First-principles data

HSE06 gives rhenium at the gallium position in InGaZnO4 (IGZO) (P2/m) (no cation disorder, lowest-energy defect geometry at each charge) (remark: the supercell may bias an open shell's anisotropy; it may have changed its form; not checked against measurements) a transition level above the valence band top at a hydrostatic volume change of +1.5% (+4/+3) of 0.714 eV.
HSE06 predicts that carbon at the oxygen position adjacent to carbon at the oxygen position in monoclinic hafnium oxide (P21/c) (lowest-energy structure taken separately for each charge) (remark: the supercell may bias an open shell's anisotropy; its two charges lie on unlike sites or axes; a charge isn't stable at this strain; not checked against measurements) has a transition level above the valence band top at a hydrostatic volume change of +1.5% (+1/0) of 3.572 eV.
HSE06 predicts that iron at the titanium position in anatase titanium dioxide (lowest-energy structure taken separately for each charge) (remark: an unsure charge correction; the supercell may bias an open shell's anisotropy; not checked against measurements) has a transition level above the valence band top at a hydrostatic volume change of +1.5% (0/-1) of 1.072 eV, a transition level above the valence band top at +2% biaxial strain in the (001) plane (0/-1) of 1.135 eV and a transition level above the valence band top at +1% strain under uniaxial stress along [100] (0/-1) of 1.147 eV.
HSE06 predicts that ruthenium at the gallium position in CuAu-type In0.5Ga0.5As (ordered alloy, lowest-energy configuration for each charge state) (remark: a charge isn't stable at this strain; not checked against measurements) has a transition level above the valence band top at a hydrostatic volume change of +1.5% (+1/0) of 0.525 eV and a transition level above the valence band top at +2% biaxial strain in the (001) plane (+1/0) of 0.488 eV.
HSE06 predicts that silicon at the aluminum position adjacent to oxygen at the nitrogen position in AlN (aluminum nitride) (lowest-energy structure taken separately for each charge) (remark: a charge isn't stable at this strain; not checked against measurements) has a transition level above the valence band top at a hydrostatic volume change of +1.5% (0/-1) of 5.551 eV, a transition level above the valence band top at +2% biaxial strain in the (001) plane (0/-1) of 5.443 eV and a transition level above the valence band top at +1% strain under uniaxial stress along [100] in the most favourable orientation (0/-1) of 5.561 eV.
HSE06 gives hydrogen at an interstitial site adjacent to fluorine at an interstitial site in α-quartz silica (P3221) (lowest-energy structure taken separately for each charge) (remark: the supercell may bias an open shell's anisotropy; a charge isn't stable at this strain; not checked against measurements) a transition level above the valence band top at a hydrostatic volume change of +1.5% (+1/0) of -0.110 eV, a transition level above the valence band top at +2% biaxial strain in the (001) plane (+1/0) of -0.295 eV and a transition level above the valence band top at +1% strain under uniaxial stress along [100] in the most favourable orientation (+1/0) of -0.118 eV.
HSE06 predicts that N on O's site next to N on O's site in bixbyite In2O3 (Ia-3) (in its lowest form at each charge) (remark: the supercell may bias an open shell's anisotropy; a charge isn't stable at this strain; not checked against measurements) has a transition level above the valence band top at a hydrostatic volume change of +1.5% (+2/+1) of 2.565 eV and a transition level above the valence band top at +2% biaxial strain in the (001) plane in the most favourable orientation (+2/+1) of 2.547 eV.
HSE06 predicts that oxygen at an interstitial site in GaAs (gallium arsenide) (lowest-energy structure taken separately for each charge) (remark: a charge isn't stable at this strain) has a transition level above the valence band top at a hydrostatic volume change of +1.5% (0/-2) of 1.286 eV.